Calculated properties

Formula, Symmetry, Case, Theory, Remark, ¹⁷O CQ [MHz]
monoclinic hafnium oxide, P2₁/c, "Si_Hf-Si_Hf associate, charge +1, spin 1/2, about C1 symmetry, nucleus: O with 3 Hf at 2.02 to 2.17 Å, 4.8 Å from the atom with the most spin", r2SCAN on HSE06 geometries, "the sign means little, as η is near 1", -0.50